Simulation summary

| Compound | Case | Theory | Remark | Thickness between its outer atomic planes [Å] | In-plane 2D polarization [pC/m] | Electrostatic potential step (vacuum above minus below) [V] | Effective charge of a metal atom over its polar displacement [e] |
|---|---|---|---|---|---|---|---|
| Janus monolayer NbOClBr of NbOI₂ type with Cl on top and Br on the bottom | polar initial guess, then relaxed | r2SCAN+rVV10 | not checked against measurements | 4.05 | 137 | -0.440 | 9.8 |